Relaxed structures from a DFT study of the Se vacancy at the perfect screw dislocation in ZnSe (F-43m)

They can include metastable forms and reference structures, such as a clean host or a free molecule. Learned potentials proposed many of the starting structures, and made any amorphous part.

The defect in the dipole's cell (Se287Zn288, charge -2), relaxed in r2SCAN:
575
Lattice="21.2817 -19.6264 2.0022 20.5827 19.6264 -2.0039 0 0 16.0278" pbc="T T T"
Zn 30.05 10.208 -0.949
Se 13.775 9.371 -0.832
Zn 13.805 6.913 -0.689
Zn 27.814 6.886 -0.672
Se 27.742 9.379 -0.72
Zn 16.098 10.18 -0.663
Se 16.082 12.631 -0.702
Se 20.76 9.39 -0.556
Zn 23.079 10.216 -0.573
Se 23.06 12.679 -0.556
Zn 18.394 13.455 -0.574
Zn 25.381 13.496 -0.629
Se 18.47 6.098 -0.498
Se 25.457 6.142 -0.48
Zn 20.787 6.931 -0.451
Se 18.371 15.906 -0.47
Zn 20.671 16.743 -0.406
Zn 18.52 3.642 -0.293
Se 23.236 2.876 -0.191
Zn 25.59 3.676 -0.238
Se 20.587 19.192 -0.158
Se 21 -0.419 0.109
Zn 16.366 0.355 0.083
Zn 23.304 0.434 0.143
Se 14.096 -0.502 0.177
Zn 29.942 1.299 0.217
Zn 21.046 -2.867 0.348
Se 27.928 -0.361 0.276
Se 5.659 2.917 0.294
Zn 35.691 3.605 0.336
Se 18.744 -3.719 0.383
Se 25.692 -3.649 0.451
Zn 14.105 -2.928 0.545
Se 33.324 2.833 0.5
Zn 28.007 -2.777 0.57
Zn 7.93 3.799 0.577
Se 7.96 6.227 0.713
Se 30.382 -6.913 0.802
Zn 11.793 -6.178 0.907
Se 11.797 -3.733 0.935
Se 32.661 -3.609 0.87
Zn 31.184 6.902 0.908
Zn 32.692 -6.058 0.981
Se 10.286 9.408 0.953
Se 31.201 9.375 1.029
Zn 10.307 6.954 1.062
Zn 12.609 10.224 1.135
Se 9.459 -6.948 1.159
Se 28.964 5.874 1.241
Zn 34.968 -2.827 1.305
Se 12.691 2.734 1.33
Zn 26.581 10.213 1.288
Se 26.556 12.685 1.349
Zn 14.9 13.475 1.274
Zn 7.099 -2.865 1.416
Se 14.97 6.068 1.351
Se 17.268 9.359 1.358
Se 24.249 9.413 1.422
Zn 19.584 10.189 1.437
Se 19.569 12.647 1.432
Se 4.772 -3.662 1.519
Se 34.933 -0.396 1.532
Zn 29.109 3.168 1.452
Zn 14.997 3.597 1.549
Zn 17.288 6.9 1.478
Zn 24.281 6.946 1.506
Zn 21.881 13.477 1.455
Se 21.958 6.129 1.567
Se 21.854 15.935 1.579
Se 19.711 2.837 1.744
Se 6.894 -0.381 1.799
Zn 37.214 0.381 1.792
Se 26.638 2.873 1.843
Zn 22.029 3.673 1.773
Zn 2.283 0.425 1.875
Se 17.537 -0.462 2.111
Zn 12.802 0.292 2.088
Zn 19.827 0.393 2.084
Se 19.995 -16.801 2.229
Zn 22.283 -15.943 2.234
Se 24.441 -0.407 2.191
Zn 26.746 0.45 2.207
Zn 8.999 0.631 2.239
Se 37.031 2.81 2.261
Zn 4.475 3.739 2.309
Se 22.272 -13.494 2.429
Se 22.205 -3.691 2.373
Zn 17.569 -2.912 2.377
Zn 24.514 -2.845 2.425
Zn 17.588 -12.749 2.492
Zn 24.571 -12.639 2.496
Zn 19.91 -9.442 2.53
Se 19.917 -6.987 2.514
Zn 22.223 -6.139 2.504
Se 15.272 -3.76 2.54
Se 15.28 -13.567 2.616
Se 17.607 -10.286 2.597
Se 24.577 -10.191 2.559
Se 26.89 -6.901 2.619
Zn 15.268 -6.209 2.635
Se 29.216 -3.623 2.614
Se 9.148 3.007 2.606
Zn 26.888 -9.346 2.688
Se 31.619 -0.401 2.695
Zn 12.945 -9.48 2.801
Zn 29.212 -6.063 2.771
Zn 32.352 3.606 2.789
Se 12.955 -7.018 2.88
Zn 31.558 -2.788 2.901
Se 32.377 6.08 2.884
Se 33.864 -6.95 3.023
Zn 10.646 -2.857 2.966
Se 11.478 6.098 3.115
Zn 30.036 10.205 3.054
Zn 8.294 -6.113 3.198
Se 10.78 -0.454 3.226
Zn 11.533 3.637 3.233
Zn 27.806 6.83 3.208
Se 27.74 9.34 3.25
Se 13.775 9.368 3.173
Se 36.162 -3.704 3.319
Zn 13.806 6.91 3.317
Zn 16.096 10.181 3.339
Se 16.078 12.634 3.292
Se 8.3 -3.641 3.363
Se 20.757 9.389 3.449
Zn 23.076 10.215 3.423
Se 23.057 12.679 3.448
Zn 18.391 13.457 3.429
Zn 25.377 13.495 3.369
Zn 38.465 -2.893 3.532
Se 18.467 6.098 3.508
Se 25.441 6.146 3.517
Se 18.367 15.91 3.528
Zn 3.579 -2.862 3.552
Zn 33.725 0.32 3.647
Se 16.208 2.793 3.611
Zn 20.784 6.93 3.554
Zn 20.669 16.745 3.598
Se 30.132 2.875 3.725
Zn 18.514 3.641 3.71
Se 3.458 -0.405 3.847
Se 38.41 -0.448 3.776
Se 23.156 2.861 3.828
Zn 25.463 3.697 3.782
Se 20.59 19.196 3.845
Zn 40.692 0.394 3.868
Zn 5.716 0.492 3.852
Se 20.984 -0.43 4.121
Zn 16.362 0.353 4.09
Se 23.477 -16.759 4.212
Zn 18.757 -15.989 4.241
Se 14.093 -0.505 4.184
Zn 23.285 0.421 4.155
Se 27.956 -0.365 4.303
Se 5.661 2.916 4.298
Zn 21.087 -12.692 4.443
Se 18.735 -3.727 4.391
Zn 21.037 -2.877 4.356
Zn 30.262 0.502 4.404
Zn 35.901 3.585 4.372
Se 18.786 -13.536 4.472
Se 25.753 -13.445 4.5
Se 21.093 -10.238 4.528
Se 23.402 -6.939 4.519
Zn 18.745 -6.179 4.515
Se 25.704 -3.646 4.455
Zn 16.432 -9.476 4.616
Zn 23.399 -9.389 4.556
Se 16.44 -7.02 4.628
Zn 25.714 -6.09 4.599
Zn 14.102 -2.932 4.551
Zn 28.029 -2.803 4.569
Se 33.644 2.71 4.604
Zn 7.931 3.795 4.584
Zn 14.105 -12.756 4.66
Zn 28.056 -12.603 4.698
Se 28.061 -10.162 4.712
Se 7.959 6.223 4.721
Se 14.121 -10.291 4.781
Se 30.379 -6.934 4.81
Zn 30.393 -9.381 4.925
Zn 11.789 -6.185 4.912
Se 11.794 -3.739 4.941
Se 32.71 -3.711 4.935
Zn 31.217 6.914 4.931
Zn 32.708 -6.145 5.019
Se 10.285 9.398 4.963
Se 31.214 9.384 5.026
Zn 10.306 6.946 5.07
Se 9.454 -6.954 5.166
Zn 12.613 10.193 5.155
Zn 35.011 -2.923 5.344
Se 12.693 2.735 5.34
Se 28.892 6.179 5.313
Zn 26.579 10.203 5.26
Se 26.557 12.681 5.341
Zn 14.916 13.433 5.294
Zn 7.095 -2.866 5.423
Se 14.969 6.07 5.362
Se 17.265 9.361 5.364
Se 24.247 9.42 5.424
Zn 19.583 10.19 5.445
Se 19.563 12.649 5.438
Se 4.767 -3.662 5.525
Zn 17.289 6.901 5.487
Zn 24.276 6.961 5.511
Zn 21.877 13.477 5.46
Se 34.997 -0.496 5.607
Zn 15.001 3.599 5.561
Zn 28.905 3.745 5.623
Se 21.955 6.133 5.574
Se 21.846 15.937 5.588
Se 6.888 -0.381 5.81
Zn 37.261 0.359 5.821
Se 19.687 2.834 5.759
Se 26.616 2.893 5.822
Zn 21.99 3.68 5.799
Zn 2.286 0.429 5.881
Se 17.53 -0.464 6.12
Zn 12.801 0.293 6.096
Zn 19.819 0.39 6.095
Se 19.993 -16.792 6.206
Zn 22.285 -15.94 6.229
Se 24.469 -0.389 6.192
Zn 26.783 0.462 6.248
Zn 8.995 0.629 6.245
Se 37.142 2.783 6.31
Zn 4.478 3.741 6.312
Se 22.275 -13.491 6.434
Se 22.214 -3.682 6.377
Zn 17.566 -2.913 6.385
Zn 24.525 -2.834 6.426
Zn 17.604 -12.735 6.502
Zn 24.573 -12.639 6.503
Zn 19.917 -9.435 6.536
Se 19.921 -6.98 6.52
Zn 22.227 -6.132 6.509
Se 15.271 -3.759 6.548
Se 15.307 -13.574 6.619
Se 17.612 -10.277 6.605
Se 24.577 -10.19 6.567
Se 26.89 -6.902 6.627
Zn 15.271 -6.207 6.643
Se 29.206 -3.636 6.624
Se 31.541 -0.372 6.639
Se 9.145 3.005 6.615
Zn 26.888 -9.348 6.694
Zn 32.397 3.622 6.738
Zn 12.955 -9.466 6.815
Zn 29.216 -6.083 6.778
Se 12.958 -7.009 6.888
Zn 31.533 -2.802 6.863
Se 32.398 6.082 6.881
Zn 10.646 -2.857 6.972
Se 33.877 -6.987 7.058
Se 11.477 6.096 7.125
Zn 30.054 10.217 7.064
Zn 8.293 -6.112 7.202
Se 10.779 -0.454 7.231
Zn 11.531 3.636 7.242
Se 13.774 9.366 7.199
Zn 13.806 6.908 7.332
Zn 27.729 6.998 7.322
Se 27.721 9.452 7.282
Se 16.081 12.623 7.321
Se 36.189 -3.754 7.358
Se 8.3 -3.64 7.368
Zn 16.099 10.172 7.355
Zn 23.079 10.216 7.436
Zn 18.393 13.451 7.446
Zn 25.379 13.496 7.365
Se 18.471 6.099 7.518
Se 25.421 6.167 7.534
Se 20.76 9.39 7.456
Se 23.059 12.679 7.452
Zn 3.572 -2.858 7.558
Zn 38.484 -2.915 7.551
Zn 33.739 0.377 7.594
Se 16.213 2.796 7.626
Se 30.129 2.881 7.573
Zn 20.789 6.931 7.567
Se 18.364 15.902 7.558
Zn 20.665 16.743 7.615
Zn 18.522 3.644 7.738
Se 38.438 -0.473 7.803
Se 23.158 2.868 7.833
Zn 25.456 3.715 7.799
Se 3.449 -0.401 7.859
Zn 40.711 0.388 7.885
Zn 5.707 0.495 7.862
Se 20.578 19.192 7.876
Se 20.992 -0.424 8.124
Zn 16.362 0.356 8.1
Se 23.48 -16.754 8.21
Se 14.093 -0.501 8.192
Zn 23.294 0.426 8.158
Zn 18.838 -15.984 8.262
Se 27.957 -0.36 8.323
Se 5.654 2.919 8.308
Se 18.739 -3.722 8.397
Zn 21.041 -2.872 8.361
Zn 35.919 3.575 8.366
Se 18.802 -13.532 8.48
Se 25.755 -13.443 8.507
Zn 21.098 -12.685 8.452
Se 21.098 -10.232 8.535
Se 23.403 -6.933 8.526
Zn 18.749 -6.175 8.523
Se 25.702 -3.64 8.461
Zn 30.254 0.501 8.458
Zn 16.439 -9.472 8.626
Zn 23.403 -9.383 8.563
Se 16.444 -7.016 8.636
Zn 25.715 -6.087 8.605
Zn 14.105 -2.927 8.559
Zn 28.026 -2.808 8.583
Se 33.652 2.706 8.56
Zn 7.926 3.799 8.591
Zn 14.136 -12.757 8.663
Zn 28.057 -12.601 8.705
Se 28.062 -10.16 8.719
Se 7.959 6.227 8.728
Se 14.129 -10.292 8.788
Se 30.379 -6.933 8.82
Zn 30.395 -9.381 8.932
Zn 11.795 -6.175 8.922
Se 11.797 -3.731 8.949
Se 32.694 -3.689 8.918
Zn 32.702 -6.129 9.02
Zn 31.231 6.911 8.952
Se 10.285 9.406 8.972
Se 31.222 9.384 9.03
Zn 10.306 6.951 9.078
Se 9.461 -6.942 9.171
Zn 12.605 10.224 9.168
Zn 35.006 -2.931 9.347
Se 12.691 2.737 9.347
Se 28.897 6.195 9.305
Zn 26.557 10.26 9.306
Zn 14.905 13.447 9.309
Zn 7.096 -2.861 9.426
Se 14.972 6.069 9.371
Se 17.271 9.358 9.377
Se 24.245 9.423 9.44
Se 19.572 12.644 9.448
Se 26.551 12.721 9.358
Se 4.769 -3.66 9.525
Zn 28.907 3.75 9.517
Zn 17.292 6.9 9.498
Zn 24.274 6.958 9.549
Zn 19.589 10.187 9.454
Zn 21.885 13.475 9.469
Se 34.99 -0.506 9.569
Zn 14.998 3.599 9.569
Se 21.959 6.132 9.591
Se 21.855 15.933 9.595
Se 6.891 -0.377 9.813
Zn 37.256 0.351 9.825
Se 19.727 2.843 9.778
Se 26.628 2.903 9.814
Zn 22.05 3.679 9.847
Zn 2.275 0.427 9.899
Se 17.539 -0.458 10.125
Zn 12.803 0.297 10.104
Zn 19.829 0.398 10.102
Se 20.039 -16.797 10.228
Zn 22.318 -15.936 10.243
Se 24.466 -0.382 10.196
Zn 26.775 0.474 10.268
Zn 8.996 0.634 10.255
Se 37.168 2.777 10.296
Zn 4.475 3.741 10.327
Se 22.282 -13.487 10.444
Se 22.215 -3.678 10.383
Zn 17.573 -2.907 10.392
Zn 24.523 -2.826 10.435
Zn 17.611 -12.74 10.51
Zn 24.578 -12.634 10.511
Zn 19.919 -9.433 10.544
Se 19.924 -6.978 10.527
Zn 22.23 -6.128 10.518
Se 15.314 -13.582 10.627
Se 17.617 -10.279 10.612
Se 24.58 -10.185 10.574
Se 26.886 -6.899 10.634
Se 15.277 -3.754 10.554
Se 29.196 -3.633 10.631
Se 31.537 -0.37 10.595
Se 9.144 3.011 10.621
Zn 26.889 -9.344 10.702
Zn 15.276 -6.202 10.651
Zn 12.963 -9.464 10.824
Zn 29.209 -6.079 10.785
Zn 32.404 3.609 10.781
Se 12.963 -7.006 10.894
Zn 31.519 -2.793 10.856
Se 32.402 6.081 10.901
Zn 10.648 -2.849 10.979
Se 33.856 -6.947 11.079
Se 11.477 6.1 11.131
Zn 30.055 10.23 11.067
Zn 8.297 -6.099 11.209
Se 10.78 -0.446 11.241
Zn 11.53 3.64 11.249
Se 13.776 9.371 11.197
Zn 13.805 6.913 11.335
Zn 27.748 7.002 11.338
Se 27.727 9.46 11.287
Se 16.083 12.628 11.325
Se 36.158 -3.738 11.384
Se 8.302 -3.629 11.373
Se 30.137 2.877 11.418
Zn 16.1 10.177 11.36
Zn 18.396 13.451 11.449
Zn 25.38 13.501 11.394
Zn 33.787 0.41 11.54
Se 18.473 6.1 11.527
Se 20.762 9.391 11.467
Zn 23.081 10.219 11.451
Se 23.062 12.681 11.465
Zn 3.58 -2.864 11.565
Zn 38.458 -2.906 11.569
Se 16.215 2.796 11.629
Se 25.448 6.154 11.55
Zn 20.79 6.933 11.581
Se 18.37 15.902 11.555
Zn 20.67 16.741 11.617
Zn 18.523 3.644 11.737
Se 38.382 -0.467 11.842
Se 3.457 -0.406 11.864
Zn 40.665 0.387 11.906
Zn 5.713 0.495 11.867
Se 23.272 2.892 11.869
Zn 25.642 3.701 11.914
Se 20.585 19.19 11.869
Se 21.002 -0.413 12.129
Zn 16.367 0.358 12.106
Se 23.477 -16.757 12.237
Se 14.097 -0.497 12.198
Zn 23.302 0.448 12.168
Zn 18.854 -15.985 12.264
Se 27.951 -0.341 12.319
Se 5.658 2.918 12.318
Zn 35.908 3.545 12.331
Se 18.747 -3.717 12.404
Zn 21.05 -2.862 12.371
Zn 30.252 0.547 12.402
Se 18.803 -13.533 12.49
Se 25.755 -13.442 12.516
Zn 21.098 -12.684 12.46
Se 21.1 -10.23 12.543
Se 23.405 -6.93 12.534
Zn 18.753 -6.17 12.53
Se 25.698 -3.634 12.467
Se 33.7 2.635 12.502
Zn 16.441 -9.47 12.633
Zn 23.404 -9.38 12.572
Se 16.449 -7.013 12.643
Zn 25.716 -6.08 12.616
Zn 14.108 -2.923 12.566
Zn 28.013 -2.782 12.585
Zn 7.928 3.801 12.599
Zn 14.131 -12.764 12.678
Zn 28.058 -12.597 12.713
Se 28.065 -10.155 12.726
Se 7.96 6.229 12.735
Se 14.135 -10.292 12.794
Se 30.376 -6.918 12.826
Zn 30.396 -9.369 12.94
Zn 11.798 -6.168 12.927
Zn 32.678 -6.055 13.04
Se 11.8 -3.724 12.954
Se 32.632 -3.596 12.966
Zn 31.226 6.952 12.99
Se 10.285 9.41 12.977
Se 31.228 9.42 13.031
Zn 10.306 6.955 13.084
Se 9.463 -6.931 13.174
Zn 12.606 10.226 13.163
Se 28.924 6.182 13.281
Zn 26.579 10.224 13.334
Zn 14.907 13.458 13.311
Zn 7.1 -2.861 13.436
Zn 34.97 -2.897 13.375
Se 12.692 2.737 13.352
Se 14.971 6.07 13.374
Se 17.27 9.36 13.382
Se 24.251 9.421 13.449
Se 26.558 12.697 13.375
Se 4.772 -3.657 13.54
Zn 17.289 6.901 13.502
Zn 19.586 10.189 13.462
Se 19.571 12.646 13.455
Zn 21.884 13.476 13.478
Se 34.874 -0.485 13.641
Zn 14.998 3.599 13.572
Se 21.967 6.133 13.595
Zn 24.291 6.958 13.552
Se 21.855 15.934 13.602
Zn 29.522 3.759 13.681
Se 6.894 -0.378 13.821
Se 19.723 2.842 13.772
Zn 22.042 3.675 13.82
Zn 2.281 0.425 13.899
Zn 37.149 0.355 13.864
Se 26.945 2.945 13.889
Se 17.543 -0.457 14.132
Zn 12.803 0.296 14.111
Zn 19.833 0.398 14.107
Se 24.474 -0.365 14.193
Se 19.997 -16.8 14.264
Zn 22.286 -15.944 14.263
Zn 26.78 0.509 14.293
Zn 9 0.633 14.257
Zn 4.474 3.741 14.333
Se 22.223 -3.672 14.391
Zn 17.575 -2.905 14.398
Zn 24.535 -2.811 14.448
Se 37.054 2.784 14.359
Se 22.275 -13.493 14.453
Zn 17.59 -12.744 14.516
Zn 24.573 -12.637 14.519
Se 19.925 -6.977 14.534
Zn 22.231 -6.123 14.525
Se 15.303 -13.597 14.638
Se 17.616 -10.281 14.619
Se 24.58 -10.188 14.581
Zn 19.917 -9.434 14.551
Se 26.891 -6.894 14.641
Se 15.279 -3.75 14.56
Se 29.179 -3.612 14.634
Se 9.146 3.01 14.627
Zn 26.89 -9.34 14.709
Zn 15.28 -6.197 14.656
Se 31.312 -0.11 14.692
Zn 12.969 -9.45 14.825
Zn 29.215 -6.061 14.795
Se 12.967 -6.994 14.899
Zn 31.426 -2.605 14.888
Se 32.386 6.119 14.929
Zn 10.649 -2.852 14.988
Zn 31.539 3.639 14.957
Se 33.865 -6.946 15.058
Se 11.477 6.1 15.136
Zn 8.298 -6.107 15.22
Se 10.781 -0.449 15.249
Zn 11.531 3.639 15.254
Se 36.169 -3.729 15.377
Se 8.303 -3.636 15.383
Zn 3.58 -2.861 15.575
Zn 38.468 -2.904 15.564
Zn 33.574 0.493 15.607
Se 16.213 2.794 15.632
Se 38.407 -0.464 15.812
Se 3.458 -0.405 15.869
Zn 40.684 0.387 15.894
Zn 5.715 0.493 15.874
Se 23.476 -16.759 16.241
Zn 18.765 -16.002 16.3
Se 18.784 -13.544 16.497
Se 25.755 -13.443 16.523
Zn 21.082 -12.696 16.465
Se 21.092 -10.241 16.55
Se 23.398 -6.941 16.54
Zn 18.752 -6.171 16.536
Zn 16.439 -9.466 16.637
Zn 23.396 -9.391 16.577
Se 16.449 -7.01 16.65
Zn 25.708 -6.09 16.622
Zn 14.098 -12.749 16.676
Zn 28.057 -12.596 16.72
Se 28.066 -10.154 16.732
Se 14.134 -10.278 16.797
Zn 30.397 -9.364 16.945
